{"formula": "ThMn2Si2", "sg": "I4/mmm", "case": "spins up-up-down", "lab value": "ThMn2Si2 (tetragonal, I4/mmm): ordered moment = 1.75 μB (for Mn)", "xc": "DFT (PBEsol)", "DOS near E_F (about ±0.4 eV) [states/eV per atom]": 0.656, "spin polarisation in the vicinity of the Fermi level [%]": -8.16, "largest local magnetic moment (spin contribution) [μB]": 1.654, "E − E(FM start) [meV per Mn atom]": -17.37}
{"formula": "Si3GeC2", "sg": "Cmc21", "xc": "HSE06 hybrid DFT", "theoretical VBM–CBM gap [eV]": 1.86}
{"formula": "Hg4SSeTe6Zn4", "sg": "P1, No. 1", "case": "+2.4% (001) biaxial strain", "xc": "r2SCAN meta-GGA", "remark": "doubtful: the gap is so narrow that the bands may be crossed or inverted", "theoretical VBM–CBM gap [eV]": 0.07}
{"formula": "PSb2Te3", "sg": "Cm, No. 8", "case": "[001] axis strained uniaxially by -1%", "xc": "r²SCAN+D3(BJ)", "theoretical VBM–CBM gap [eV]": 0.00}
{"formula": "NbO2", "sg": "I41/amd", "case": "+3% biaxial strain in the (001) plane, other dimensions held", "xc": "r2SCAN meta-GGA", "mean NN distance [Å]": 2.068, "distance from niobium to the closest atom in its first coordination shell [Å]": 2.068, "longest Nb bond length in the first coordination shell [Å]": 2.130}
{"formula": "Cu4NiSn", "sg": "C2, No. 5", "xc": "r2SCAN meta-GGA", "enthalpy of formation [eV atom⁻¹]": 0.04}
{"formula": "AgFPbSe", "sg": "P4/nmm, No. 129", "case": "+1% (001) biaxial strain", "xc": "r2SCAN meta-GGA", "harmonic average of the effective mass of holes over crystal directions [m₀]": 0.606, "strain energy [meV per atom]": 0.920, "direction-averaged in-plane stress σ_ip (positive for tension) [GPa]": 0.803}
{"formula": "ordered TiI2.5Br0.5", "sg": "Amm2, No. 38", "case": "(001)-plane biaxial strain: +3%, cell clamped out of plane", "xc": "rev-vdW-DF2", "remark": "doubtful: the gap is so narrow that the bands may be crossed or inverted", "theoretical VBM–CBM gap [eV]": 0.09}